zirconium titanate in P2/c, no. 13; r²SCAN; density 5.30 g/cm³; energy above competing phases 5 meV/atom; cohesive energy 7.15 eV/atom; vs experiment: ZrTiO4 (orthorhombic, Pbcn): density 5.15 g/cm³ (theoretical density from unit cell)
nickel tetrafluoride in I41md, no. 109; r²SCAN+U; density 4.18 g/cm³; energy above competing phases 66 meV/atom
sodium calcium orthosilicate in Pc, no. 7; PBEsol; density 2.60 g/cm³; vs experiment: Na2CaSiO4 (isometric, P213): density 2.79 g/cm³
KSr2Cl5 in I4/mcm, no. 140; r²SCAN+rVV10; density 3.04 g/cm³; energy above competing phases 46 meV/atom; cohesive energy 4.16 eV/atom
NaNi2O4 in Pm; r²SCAN; density 4.47 g/cm³; cohesive energy 4.34 eV/atom; states at Fermi level 0.07 per eV per atom
Mg2CdIn in Fm-3m, no. 225; r²SCAN; density 5.26 g/cm³; energy above competing phases 30 meV/atom; cohesive energy 1.82 eV/atom; states at Fermi level 0.36 per eV per atom
SrCd2Ge2 in I4/mmm; r²SCAN+rVV10; density 6.46 g/cm³; energy above competing phases 13 meV/atom; cohesive energy 2.91 eV/atom; states at Fermi level 0.42 per eV per atom; vs experiment: density 6.28 g/cm³ (ThCr2Si2 type, X-ray density, X-ray diffraction)
MgGeTe2 in R-3m, no. 166; r²SCAN+rVV10; density 5.52 g/cm³; cohesive energy 3.19 eV/atom
YSI in Pmmn; r²SCAN+rVV10; density 4.03 g/cm³; energy above competing phases -9 meV/atom; cohesive energy 5.04 eV/atom; vs experiment: YSI (hexagonal): density 4.03 g/cm³ (X-ray density)
CsBa3Ge4 in Pmm2, no. 25; r²SCAN; density 4.98 g/cm³; energy above competing phases 69 meV/atom; cohesive energy 3.34 eV/atom; states at Fermi level 0.34 per eV per atom
TlGe3TeI5 in Pm; optB86b-vdW; density 5.50 g/cm³; energy above competing phases 69 meV/atom
Ba3Pb6As4S15 in R3m, no. 160; r²SCAN+rVV10; density 5.42 g/cm³; energy above competing phases 28 meV/atom; cohesive energy 3.90 eV/atom
LiVIrGa in F-43m; r²SCAN+rVV10; density 10.20 g/cm³; energy above competing phases -35 meV/atom; cohesive energy 4.86 eV/atom
titanium oxyfluoride in Pm, no. 6; r²SCAN; density 3.04 g/cm³; cohesive energy 5.85 eV/atom; vs experiment: TiOF2 (cubic, Pm-3m): density 3.09 g/cm³ (X-ray diffraction)
BaCl2·2H2O in P21/c; r²SCAN; density 3.11 g/cm³; energy above competing phases -6 meV/atom; cohesive energy 3.87 eV/atom; vs experiment: density 3.097 g/cm³ (listed as specific gravity)
La4Y2B2N7 in C2/m; r²SCAN+rVV10; density 6.40 g/cm³; energy above competing phases 93 meV/atom; cohesive energy 6.40 eV/atom; states at Fermi level 0.08 per eV per atom